Simulation summary

VRu2Ga (space group Fm-3m) by PBEsol → N(E) within ~0.2 eV of E$_{F}$ 0.211 states/eV per atom, average v$_{F}$ 4.066 10⁵ m/s
Hf$_{2}$Pd$_{3}$Ag (space group P4mm, no. 99), -0.5% uniaxial strain along [001] by r²SCAN → N(E) within ~0.2 eV of E$_{F}$ 0.341 states/eV per atom, strain energy 0.230 meV per atom, longitudinal stress in uniaxial tension (+) or compression (−) -0.974 GPa
InGa$_{2}$AlAs$_{4}$ (space group C2/m, no. 12) by PBEsol → N(E) within ~0.2 eV of E$_{F}$ 0.381 states/eV per atom
ZrRu4Ga3 (space group P4/mmm) by LDA (VWN) → N(E) within ~0.2 eV of E$_{F}$ 0.790 states/eV per atom
Zr3MnO (space group Pm-3m), -1% uniaxial strain along [110] by HSE06 → N(E) within ~0.2 eV of E$_{F}$ 0.513 states/eV per atom, electron spin polarization in an energy window around E$_{F}$ -31.86 %, largest local magnetic moment (spin contribution) 4.417 μB, strain energy 0.989 meV per atom, longitudinal stress in uniaxial tension (+) or compression (−) -1.829 GPa
Sc$_{3}$Bi$_{2}$Se (space group Immm, no. 71) by HSEsol → N(E) within ~0.2 eV of E$_{F}$ 0.318 states/eV per atom, modulus of rigidity (Hill average) 44.71 GPa, isotropic Young's modulus in the Voigt–Reuss–Hill (VRH) scheme 112.1 GPa, ν$_{VRH}$ 0.254, polycrystalline longitudinal elastic wave velocity v$_{l}$ 4.305 km s⁻¹, aggregate shear-wave velocity V$_{S}$ 2.474 km s⁻¹
Al2Y (space group I4/mmm), on the lattice of Mg2Y by PBEsol → N(E) within ~0.2 eV of E$_{F}$ 0.909 states/eV per atom, average v$_{F}$ 4.901 10⁵ m/s
Sr2FeAuO6 (space group R-3) by rev-vdW-DF2 (remark: not the ground state) → N(E) within ~0.2 eV of E$_{F}$ 0.258 states/eV per atom, electron spin polarization in an energy window around E$_{F}$ -23.03 %, largest local magnetic moment (spin contribution) 2.656 μB
Rh$_{2}$Ru (space group Immm, no. 71) by LDA → N(E) within ~0.2 eV of E$_{F}$ 0.971 states/eV per atom, average v$_{F}$ 4.766 10⁵ m/s
ScGeSbTe4 (space group R3m) by TM → N(E) within ~0.2 eV of E$_{F}$ 0.113 states/eV per atom
WIrGe (space group F$\bar{4}$3m, no. 216) by HISS+SOC → N(E) within ~0.2 eV of E$_{F}$ 0.516 states/eV per atom, average v$_{F}$ 3.868 10⁵ m/s
ZrAu$_{2}$In (space group Pmmm, no. 47) by vdW-DF3-opt1 → N(E) within ~0.2 eV of E$_{F}$ 0.637 states/eV per atom
α-Sr$_{2}$VO$_{4}$, +1.6% biaxial strain in the (100) plane by AM05 → N(E) within ~0.2 eV of E$_{F}$ 0.322 states/eV per atom, electron spin polarization in an energy window around E$_{F}$ 82.53 %, largest local magnetic moment (spin contribution) 0.756 μB
PtAu$_{3}$ (space group C2/m, no. 12) by optB88-vdW → N(E) within ~0.2 eV of E$_{F}$ 0.392 states/eV per atom, average v$_{F}$ 7.744 10⁵ m/s
Cu$_{3}$SbS$_{2}$Te$_{2}$ (space group Cmm2, no. 35) by PBEsol → N(E) within ~0.2 eV of E$_{F}$ 0.300 states/eV per atom
Fe$_{5}$SiAs (space group P4/mmm, no. 123), -2% biaxial strain in the (001) plane by HSE06 → N(E) within ~0.2 eV of E$_{F}$ 0.290 states/eV per atom, electron spin polarization in an energy window around E$_{F}$ -14.92 %, largest local magnetic moment (spin contribution) 2.750 μB
NiGaAs (space group F-43m) by WC → N(E) within ~0.2 eV of E$_{F}$ 0.334 states/eV per atom, average v$_{F}$ 6.921 10⁵ m/s
CrB4 (space group Immm), -1.6% uniaxial strain along [100] by revTPSS → N(E) within ~0.2 eV of E$_{F}$ 0.089 states/eV per atom
CuInSn (space group P2$_{1}$/m, no. 11) by PBEsol → N(E) within ~0.2 eV of E$_{F}$ 0.308 states/eV per atom, modulus of rigidity (Hill average) 22.40 GPa, isotropic Young's modulus in the Voigt–Reuss–Hill (VRH) scheme 60.24 GPa, isotropically averaged Drude plasma energy 6.656 eV, orientation-averaged ρλ product 12.43 10⁻¹⁶ Ω m², ν$_{VRH}$ 0.345
W$_{2}$Al (space group P6$_{3}$/mmc, no. 194) by TPSS → N(E) within ~0.2 eV of E$_{F}$ 0.692 states/eV per atom
TaPt$_{6}$Sn (space group P4/mmm, no. 123) by r²SCAN → N(E) within ~0.2 eV of E$_{F}$ 0.482 states/eV per atom
V$_{4}$N$_{2}$PAs (space group P$\bar{6}$m2, no. 187) by r²SCAN → N(E) within ~0.2 eV of E$_{F}$ 0.674 states/eV per atom
Mn$_{2}$Mo (space group I4/mmm, no. 139) by r2SCAN+SOC (remark: doubtful) → N(E) within ~0.2 eV of E$_{F}$ 0.919 states/eV per atom, largest local magnetic moment (spin contribution) 3.264 μB, largest single-atom μ$_{orb}$ (magnitude) 0.008 μB
AgNi$_{2}$In (space group P6$_{3}$/mmc, no. 194) by PBEsol (remark: doubtful: the average over energy may be far from the value at the Fermi level itself, and can even change the other way) → N(E) within ~0.2 eV of E$_{F}$ 0.654 states/eV per atom